Computed values

The (112̄0) facet of Zn₂InGaO₅ in #194 (Zn₂InGaO₅-terminated, with Zn₂InGaO₅ beneath) was studied in r²SCAN, where its azimuthally averaged tensile surface stress equals 0.8 N/m.
The (1 1 0) facet of V₆Si₅ in #72 (Si-terminated, with Si and Si beneath) was studied in r²SCAN, where its azimuthally averaged tensile surface stress equals 3.2 N/m.
Within r²SCAN, the (0 0 1) facet of Tm₂Al₃Si₂ in #12 (Si-terminated, with Tm beneath) is found to have an azimuthally averaged tensile surface stress of 2.3 N/m.
Within r²SCAN, the (0 0 1) facet of Na₂CrO₄·4H₂O in #14 (H-terminated, with half a layer of Na and O beneath) is found to have an azimuthally averaged tensile surface stress of 0.2 N/m.
Within r²SCAN, the (111) surface of Li3Au in Fm-3m (ending in half a plane of Li over Li and Au) is found to have an azimuthally averaged tensile surface stress of 0.7 N/m.
Within r²SCAN, the (1 1 0) facet of Ca₃Al₂As₄ in #15 (Ca-terminated, with As beneath) is found to have an azimuthally averaged tensile surface stress of 0.3 N/m.
Within r²SCAN, the (0001) facet of BaPt₅ in #191 (terminated by half a layer of BaPt₂, with 3 Pt beneath) is found to have an azimuthally averaged tensile surface stress of 2.7 N/m.
Within r²SCAN, the (3 0 1) facet of Ba₃IrO₇ in #127 (terminated by 2 O, with Ba beneath) is found to have an azimuthally averaged tensile surface stress of 0.1 N/m.
The (011) surface of Zr4CN in Imma (ending in half a plane of N over 4 Zr) was studied in r²SCAN, where its azimuthally averaged tensile surface stress equals 0.3 N/m.
The (1 0 0) facet of Nb₂MoRh in #123 (terminated by half a layer of Nb, with MoRh beneath) was studied in r²SCAN, where its azimuthally averaged tensile surface stress equals 1.9 N/m.
Within r2SCAN+rVV10, the (2 0 1̄) facet of V₅Te₈ in #12 (terminated by half a layer of V, with Te beneath) is found to have an azimuthally averaged tensile surface stress of 0.8 N/m.
The (0 1 0) facet of C₈H₁₀K₂N₂Zn in #15 (terminated by 2 H, with half a layer of H and 2 C beneath) was studied in r2SCAN+rVV10, where its azimuthally averaged tensile surface stress equals 0.0 N/m.
The (0 0 1) facet of La₂MgIn₈ in #123 (terminated by half a layer of Mg, with 2 In beneath) was studied in r²SCAN, where its azimuthally averaged tensile surface stress equals 1.6 N/m.
Within r²SCAN, the (0 1 0) facet of Sr₂Ir(OH)₈ in #14 (H-terminated, with O beneath) is found to have an azimuthally averaged tensile surface stress of 0.6 N/m.
The (2 1 1) facet of bcc Ca (Ca-terminated, with Ca beneath) was studied in r²SCAN, where its azimuthally averaged tensile surface stress equals -0.2 N/m.
The (210) surface of SrCu2S2 in Pnma (ending in Cu over Cu and Sr) was studied in r²SCAN, where its azimuthally averaged tensile surface stress equals 0.5 N/m.
The (1 0 2) facet of TaNbMn₂ in #123 (TaNbMn₂-terminated, with TaNbMn₂ beneath) was studied in r²SCAN, where its azimuthally averaged tensile surface stress equals 3.8 N/m.
Within r²SCAN, the (101) surface of HfZr4Zn5 in P4/mmm (ending in ZrZn over ZrZn and HfZn) is found to have an azimuthally averaged tensile surface stress of 2.5 N/m.
The (10-11) surface of TlAgO2 in R-3m (ending in half a plane of Tl over O) was studied in r²SCAN, where its azimuthally averaged tensile surface stress equals -0.4 N/m.
Within r²SCAN, the (0 1 0) facet of delta-Ni₃Sb (terminated by half a layer of Ni, with NiSb beneath) is found to have an azimuthally averaged tensile surface stress of 2.0 N/m.
Within r2SCAN+U, the (0001) facet of Ba₂MnB₆O₁₂ in #148 (Ba-terminated, with B₃O₆ beneath) is found to have an azimuthally averaged tensile surface stress of 0.0 N/m.
Within r²SCAN, the (110) surface of EuF2 in Fm-3m (ending in EuF2 over EuF2) is found to have an azimuthally averaged tensile surface stress of 0.5 N/m.
Within r2SCAN+U, the (010) surface of AgMgNiF6 in C2/c (ending in Mg over 2 F and NiF2) is found to have an azimuthally averaged tensile surface stress of -0.2 N/m.
Within r²SCAN, the (0 1 0) facet of Y₂Co₂In in #65 (terminated by half a layer of In, with Y beneath) is found to have an azimuthally averaged tensile surface stress of 0.6 N/m.
The (1 1 0) facet of antiperovskite Sc₃SnC (terminated by half a layer of Sc, with ScSnC beneath) was studied in r²SCAN, where its azimuthally averaged tensile surface stress equals 1.2 N/m.
The (1 0 0) facet of Pd(SO₄)₂ in #12 (O-terminated, with S, O and 2 O beneath) was studied in r2SCAN+rVV10, where its azimuthally averaged tensile surface stress equals 0.2 N/m.
The (1 3 1) facet of Ca₅GeSe₆ in #12 (Ca₅GeSe₆-terminated, with Ca₅GeSe₆ beneath) was studied in r2SCAN+rVV10, where its azimuthally averaged tensile surface stress equals 0.8 N/m.
The (1 1 3̄) facet of double perovskite La₂NiIrO₆ (O-terminated, with 3 O beneath) was studied in r²SCAN, where its azimuthally averaged tensile surface stress equals 1.8 N/m.
Within r²SCAN, the (1 0 0) facet of KBiP₂S₆ in #4 (S-terminated, with S beneath) is found to have an azimuthally averaged tensile surface stress of 0.1 N/m.
Within r²SCAN, the (0001) facet of ZrNb₃C₄ in #166 (terminated by half a layer of Zr, with C beneath) is found to have an azimuthally averaged tensile surface stress of 2.1 N/m.
The (0 1 0) facet of Sc₆Se₅S in #12 (terminated by 2 Se, with 2 Sc beneath) was studied in r²SCAN, where its azimuthally averaged tensile surface stress equals 1.4 N/m.
The (101̄1) facet of GeVO₂ in #166 (terminated by half a layer of Ge, with O beneath) was studied in r²SCAN, where its azimuthally averaged tensile surface stress equals 0.2 N/m.